When Pb substituting for Bi in SrBi2O4 (R-3m) (1 in 8) is calculated with vdW-DF (remark: doubtful: it includes the strain energy of another functional's geometry), the ΔE_sub is 0.91 eV.

When MnSrCs2Br6(10-10) surface (P-3m1, #164) (13.3 Å thick layer) is calculated with HSE06, the calculated electronic band gap is 4.62 eV.